V2CrMnSi in R3m | DFT-r2SCAN | atomic volume: 12 Å³ per atom